First-principles data

When palladium incorporated at one Si lattice site 6.1 Å beneath the CoSi2(111) surface (Si-terminated) is calculated with rev-vdW-DF2, the height of Pd above the clean surface's top atoms is -6.05 Å, the displacement of Pd from the lattice site is 0.05 Å, the distance from Pd to the nearest Co is 2.38 Å, the distance from Pd to the nearest Si is 2.69 Å, the Bader charge of Pd is -0.34 e and the largest displacement of a host atom is 0.13 Å.